First-principles data

LuPtAs (space group No. 194), r2SCAN-relaxed structure | r2SCAN + Boltzmann transport with a constant relaxation time (remark: this method missed its lab check on Hall coefficients for a constant mean free path; so anisotropic that a polycrystal's value can lie far from the mean) | ordinary Hall coefficient for B ∥ a and ω<sub>cτ</sub> ≪ 1 at 295 K (R<sub>H</sub> < 0 for electrons) -3.93 ×10⁻¹⁰ m³/C | ordinary Hall resistivity per unit field ρ<sub>H</sub>/B at 295 K for weak B along c (negative for electron-like conduction) 24.7 ×10⁻¹⁰ m³/C | directional mean of the ordinary Hall coefficient for ω<sub>cτ</sub> ≪ 1 at 295 K (R<sub>H</sub> < 0 for electrons) 5.61 ×10⁻¹⁰ m³/C